formula	space group	method	result
B1 F1 O4 S1	R3	GW (G0W0 from r2SCAN)	computed energy gap 11.31 eV
Cd4 Te5 Zn1	R3m	r2SCAN+rVV10	K_0 44 GPa
La1 O3 Sr2	C2/m	r2SCAN+rVV10	magnetic moment per atom 0.00 μB/atom
Al6 As4 O15	P1̄	HSEsol	magnetic moment per atom 0.00 μB/atom